Computed values

formula	system	method	remark	thermochemical threshold energy at 0 K [eV]
dissociative electron attachment to gas-phase SiOF2 yielding SiOF⁻ + F	-	r²SCAN-D4//ωB97X-D3(BJ)	not checked against measurements	3.35
process WHCl(g) + e⁻ → WH(g) + Cl⁺(g) + 2e⁻	-	r²SCAN-D4//ωB97X-D3(BJ)	not checked against measurements	17.43
the gas-phase ion-pair formation e⁻ + BMe2(OEt) → BMe2⁺ + OEt⁻ + e⁻	-	B2GP-PLYP-D3(BJ)//ωB97X-D3(BJ)	not checked against measurements	10.18
process RuH(PF3)(g) + e⁻ → Ru(PF3)(g) + H⁺(g) + 2e⁻	-	B2GP-PLYP-D3(BJ)//ωB97X-D3(BJ)	not checked against measurements	16.34
process SiHBr2I(g) + e⁻ → SiHBrI(g) + Br⁺(g) + 2e⁻	-	ωB97M-V//ωB97X-D3(BJ)	not checked against measurements	15.51
gas-phase dissociative ionization e⁻ + RhCp(CO)(PMe3) → RhCp(PMe3) + CO⁺ + 2 e⁻	-	r²SCAN-D4//ωB97X-D3(BJ)	not checked against measurements; a ground state's spin is unsure	16.65
gas-phase EI fragmentation SiF3O + e⁻ → [SiF3]⁺ + O + 2e⁻	-	PBE0-D3(BJ)//ωB97X-D3(BJ)	not checked against measurements	14.04
gas-phase ion-pair formation e⁻ + c-C4H2F6 → C4HF6⁺ (SMILES FC1(F)[CH]C(F)(F)C1(F)F) (rearranged) + H⁻ + e⁻	parent molecule: 1,1,2,2,3,3-hexafluorocyclobutane	B2GP-PLYP-D3(BJ)//ωB97X-D3(BJ)	not checked against measurements	12.23